First-principles data

PBEsol on HSE06 geometries predicts that a defect pair of a gallium-on-arsenic antisite defect and tellurium at the arsenic position in zincblende gallium(III) arsenide [F-43m, #216] (charge 0, spin 1/2, about Cs symmetry, nucleus: As with 4 Ga at 2.43 to 2.49 Å, 3.96 Å from the atom with the most spin, mean of 2 alike) (remark: the isotropic part lacks core polarization; in a test radical the isotropic part was over 25% off the all-electron value) has an A_iso(⁷⁵As) of 25.6 MHz and a ⁷⁵As anisotropic HFCC (A∥ − A_iso)/2 of 10.3 MHz.